| formula | space group | case | theory | remark | result |
|---|---|---|---|---|---|
| KInH | R-3m | (11-20) surface, 5.1 Å film | HSE | - | ionization potential 2.73 eV |
| AmCl3 | #176 | - | r²SCAN | doubtful: the cells may be in different spin or electronic states, so their differences needn't come from the stated change | density of states within about 0.4 eV of the Fermi level 1.000 states/eV per atom |
| AgAuSr | #62 | - | HSE | doubtful | density of states within about 0.4 eV of the Fermi level 0.324 states/eV per atom |
| CGeSi6 | #160 | (11-20) face, 7.4 Å thick film | DFT-LDA | doubtful: it includes the strain energy of another functional's geometry | surface energy 1.36 J/m2 |
| Ni2Si2Yb | #139 | (1 0 0) face, 5.8 Å thick film | r²SCAN | doubtful | density of states within about 0.2 eV of the Fermi level 1.483 states/eV per atom |
| bcc V | - | (0 0 1) face, 8.9 Å thick film | DFT-LDA | - | density of states within about 0.2 eV of the Fermi level 1.069 states/eV per atom |
| AsAuBi | #198 | (0 0 1) face, 13.1 Å thick film | GGA-PBEsol | - | density of states within about 0.2 eV of the Fermi level 0.369 states/eV per atom |
| La2Mn3P4Rh | #115 | substitutional vanadium on the Mn site (site 3 of 3), on 1 of 9 sublattice sites | r²SCAN | - | density of states within about 0.4 eV of the Fermi level 0.784 states/eV per atom |
| OScY3 | #166 | - | OFR2 | - | density of states within about 0.4 eV of the Fermi level 1.227 states/eV per atom |
| CaHf9Mg2N3 | #164 | - | HSE | - | density of states within about 0.4 eV of the Fermi level 0.463 states/eV per atom |
| La2IrPd | Fm-3m | (110) surface, 10.1 Å film | r2SCAN+SOC | doubtful: it includes the strain energy of another functional's geometry | surface energy 0.78 J/m2 |
| AlNb2Sc | #123 | Zr_{Sc} defect, on 1 of 8 sublattice sites | rVV10 | doubtful: it includes the strain energy of another functional's geometry | substitution energy -0.05 eV |
| Se2SnTe2Ti | #10 | neutral V_{Se} defect, 24-atom supercell, referenced to the pure elements | HSE06+D3(BJ) | doubtful: it includes the strain energy of another functional's geometry | formation energy 1.25 eV |
| HgP2 | #33 | (1 0 0) face, 14.7 Å thick film | GGA-PBEsol | - | surface energy 0.40 J/m2 |
| CHf2N3Nb2 | #10 | - | PET-OMat-S (machine-learned potential) | - | volume 11.5 Å³/atom |
| MgY2Ga2 | P4/mbm | - | GGA-PBEsol | - | density of states within about 0.4 eV of the Fermi level 0.737 states/eV per atom |